Calculated properties

compound  space group  method  result
RbCd2F6  P-31m  r2SCAN  EFG V_zz (F) 11.3 ×10²¹ V/m²; η_Q(F) 0.52
Tm2Mo2C3  No. 12  r2SCAN  EFG V_zz (Mo) -9.53 ×10²¹ V/m²; η_Q(Mo) 0.21; Mo quadrupolar coupling constant C_Q (absolute value) 5.07 MHz; Mo NQR frequency ν_NQR (highest line) 1.51 MHz
CaRuB4  No. 65  r2SCAN  EFG V_zz (Ca) 0.92 ×10²¹ V/m²; η_Q(Ca) 0.52; Ca quadrupolar coupling constant C_Q (absolute value) 0.907 MHz; Ca NQR frequency ν_NQR (highest line) 0.189 MHz; EFG V_zz (Ru) 3.09 ×10²¹ V/m²; η_Q(Ru) 0.62
NdBi2O4Cl  No. 123  r2SCAN  EFG V_zz (Bi) -22.1 ×10²¹ V/m²; η_Q(Bi) 0.00; Bi quadrupolar coupling constant C_Q (absolute value) 225 MHz; Bi NQR frequency ν_NQR (highest line) 37.5 MHz; EFG V_zz (O) 7.47 ×10²¹ V/m²; η_Q(O) 0.92
B6As  R-3m  r2SCAN  EFG V_zz (As) 19.6 ×10²¹ V/m²; η_Q(As) 0.00; As quadrupolar coupling constant C_Q (absolute value) 147 MHz; As NQR frequency ν_NQR (highest line) 73.6 MHz
RbAgPuSe2S  No. 11  r2SCAN+rVV10  EFG V_zz (S) -1.41 ×10²¹ V/m²; η_Q(S) 0.14; S quadrupolar coupling constant C_Q (absolute value) 2.37 MHz; S NQR frequency ν_NQR (highest line) 1.19 MHz
BaSr4Mg  No. 123  r2SCAN  EFG V_zz (Ba) -4.37 ×10²¹ V/m²; η_Q(Ba) 0.00; Ba quadrupolar coupling constant C_Q (absolute value) 24.9 MHz; Ba NQR frequency ν_NQR (highest line) 12.5 MHz; EFG V_zz (Mg) 0.20 ×10²¹ V/m²; η_Q(Mg) 0.00
Pd8Ag  No. 139  r2SCAN  EFG V_zz (Ag) -0.39 ×10²¹ V/m²; η_Q(Ag) 0.00
Na2CaOsCl8  P2/m  r2SCAN+rVV10  EFG V_zz (Na) 0.56 ×10²¹ V/m²; η_Q(Na) 0.50; Na quadrupolar coupling constant C_Q (absolute value) 1.40 MHz; Na NQR frequency ν_NQR (highest line) 0.727 MHz; EFG V_zz (Ca) -4.65 ×10²¹ V/m²; η_Q(Ca) 0.74
LiGeSbTe3  No. 156  r2SCAN+rVV10  EFG V_zz (Li) 0.00 ×10²¹ V/m²; EFG V_zz (Ge) -0.30 ×10²¹ V/m²; η_Q(Ge) 0.00; Ge quadrupolar coupling constant C_Q (absolute value) 1.44 MHz; Ge NQR frequency ν_NQR (highest line) 0.240 MHz; EFG V_zz (Sb) 2.78 ×10²¹ V/m²
YNiSi  P-6m2  r2SCAN  EFG V_zz (Si) 1.72 ×10²¹ V/m²; η_Q(Si) 0.00
IrPSe  Pbca  r2SCAN  EFG V_zz (P) 10.0 ×10²¹ V/m²; η_Q(P) 0.05; EFG V_zz (Se) 13.6 ×10²¹ V/m²; η_Q(Se) 0.23